DFT results

α-quartz SiO2 (No. 154), vacancy–Zr complex (VSi–ZrSi), net spin 0 μB at charge -2 and 1 μB at charge -3, in a metastable form at charge -2 by DFT-r2SCAN (remark: it has rearranged away from the named sites; the same atoms are lower as another defect; a lower electronic state was found; one charge is never the lowest (negative U); an unsure charge correction; one vibration describes it poorly; such values missed their lab check) => dimensionless Huang–Rhys coupling constant S for the defect relaxing in charge state -2 from its charge -3 geometry 32, ħΩ (charge -2, -2/-3 configuration coordinate) 43 meV, dimensionless Huang–Rhys coupling constant S for the defect relaxing in charge state -3 from its charge -2 geometry 270, ħΩ (charge -3, -2/-3 configuration coordinate) 15 meV